Computed values

IrPtSi2 (P2_1/c), (2,2) superlattice / r²SCAN / average nearest-neighbor distance around Pt (CN = 10) 2.680 angstrom / average nearest-neighbor distance around Ir (CN = 10) 2.637 angstrom